electron-impact ion-pair formation from gas-phase SiF$_{2}$Cl giving SiFCl⁺ and F⁻
functional: ωB97M-V//ωB97X-D3(BJ)
remark: not checked against measurements
thermochemical threshold energy at 0 K: 11.18 eV

β-Si$_{3}$N$_{4}$(0001) with surface group densities of 6.0 nm⁻² for NH$_{2}$ and 6.0 nm⁻² for NH, etch step (*N)2(*NH)SiF + HF(g) → (*N)2SiF2···*NH2 (HF adding across the Si-N back bond (to *NH); biaxially strained by +4%), 1.62 nm² cell
functional: HSE06-D3(BJ)//r2SCAN+rVV10
remark: r2SCAN+rVV10 missed its lab check on barriers; a higher saddle may lie on the way
activation barrier (from the adsorbed state): 1.28 eV
transition-state energy (relative to the separated reactants): 0.61 eV
reverse barrier: 0.42 eV